r²SCAN+D3(BJ) predicts that the point defect As(S) (site 3 of 3) in Hg6S5Te in C2, monoclinic (1 out of 15) has a c of 19.34 Å, an average distance from the impurity site to the 2 nearest atoms of 2.497 Å and a change in average atomic volume of -0.882 %. WC predicts that the (110) surface of RbCl2F in P4/mmm (8.4 Å film) has a valence band maximum below the vacuum level of 5.86 eV. r2SCAN gives a neutral Sr vacancy in SrMg2In6 in Immm (36-atom cell, from the pure elements) a ΔEf of 2.43 eV. r2SCAN gives BiIn2Ni8 in P4/mmm, tetragonal a unit-cell edge length a of 3.687 Å and a c of 11.12 Å. r²SCAN+SOC gives the neutral point defect V(Pd) in GaPdY2 in Fm-3m, cubic (calculated in a cell of 32 atoms) a DOS within ~0.4 eV of EF of 0.579 states/eV per atom. PBEsol gives a neutral Zn-on-Hf antisite in ZnHfN2 in I-42d (32-atom cell, from the pure elements) (remark: doubtful) a ΔEf of 6.64 eV. LDA predicts that a (100) film of Sr2NiO3Cl (about 8 Å thick) has a vacuum work function of 4.65 eV. PBEsol predicts that CaGe2PtSi(1 0 0) in I4mm, tetragonal (8.7 Å thick film) has a surface formation energy of 0.89 J m⁻². r²SCAN+SOC gives TiZnZr4 in Cmmm, orthorhombic a DOS within ~0.2 eV of EF of 1.167 states/eV per atom. N12-SX gives GdNb2O8Y in I-4m2, tetragonal a maximum spin magnetic moment on a single atom of 6.834 Bohr magnetons. HSE06 predicts that the (101) surface of ZrCr2Al4 in I4/mmm (3.9 Å film) (remark: doubtful: it includes the strain energy of another functional's geometry) has a surface formation energy of 1.67 J m⁻². HSE06 gives the neutral point defect V(Ni) in NiRu2W in P4/mmm, tetragonal (32-atom cell, chemical potentials of the pure elements) (remark: doubtful: it includes the strain energy of another functional's geometry) a ΔEf of 3.36 eV.